compound	space group	system	theory	remark	γ_surf [J m-2]
CuAl₄BSe₈	F4̄3m	(311) surface plane	r2SCAN	perhaps lowered by a distortion	0.19
FeCrO₃	R3̄	(0001) surface plane	r2SCAN+U	-	1.22
BeMoO₄	F4̄3m	(100) surface plane	r2SCAN	-	0.34
FeCo₂Ni₃Pt₃	C2	(001) surface plane	r2SCAN	-	1.85
Na₄Pd₂O	P4/nmm	(113) surface plane	r2SCAN	perhaps lowered by a distortion	0.49
MgZnAl4S8	F-43m	(311) surface	r2SCAN	-	0.67
Na₃(CN₂)(N₃)	Pm3̄m	(110) surface plane	r2SCAN	may be polar	0.66
WOs	Pmma	(111) surface plane	r2SCAN	-	3.04
InPb4Bi	Amm2	(031) surface	r2SCAN	-	0.29
MgGeTeO₆	P4₂nm	(100) surface plane	r2SCAN	-	1.27
Rh₃Sn₂Bi	P6̄2m	(202̄1) surface plane	r2SCAN	-	1.29
BiTeI	F-43m	(110) surface	r2SCAN+rVV10	-	0.25
NaGeN	R3m	(112̄3) surface plane	r2SCAN+rVV10	may be polar	1.08
NbW₂GeSi₅	I4mm	(103) surface plane	r2SCAN	-	2.11
chalcopyrite CuBSe2	I-42d	(110) surface	r2SCAN	-	0.28
spinel CdIn₂Se₄	-	(311) surface plane	r2SCAN+rVV10	-	0.57
PtZn₄	P2₁3	(221) surface plane	r2SCAN	-	1.11
Tm3O4F	C2/c	(111) surface	r2SCAN	-	0.90
CaTa2O6	Pbcn	(110) surface	r2SCAN	-	1.11
Sc₂MoB₅	Cmcm	(131) surface plane	r2SCAN	-	2.61
MnIn	P4/mmm	(101) surface plane	r2SCAN	-	0.72
Ba₂Te₇O₁₆	C2	(201̄) surface plane	r2SCAN	-	0.47
Cs₄HgCdSn₂	P1̄	(012) surface plane	r2SCAN+rVV10	-	0.24
SiTe₂O₈	P1̄	(001) surface plane	r2SCAN	-	1.50
DyScSe₃	Pnma	(100) surface plane	r2SCAN+rVV10	-	0.92
Cs₃BiTe₃	Pnma	(101) surface plane	r2SCAN+rVV10	-	0.21
Mo4N2H	P-3m1	(10-11) surface	r2SCAN	-	2.85
V₂Mo₆MnFe	R3m	(011̄5) surface plane	r2SCAN	-	2.93
Re₃Ni	P6₃/mmc	(0001) surface plane, no spin	r2SCAN	-	3.06
FeNiSi₂	P2₁	(100) surface plane	r2SCAN	-	1.68
BaPd₅	P6/mmm	(213̄1) surface plane	r2SCAN	-	1.29
ZnGaGeN3	C2221	(301) surface	r2SCAN	-	2.09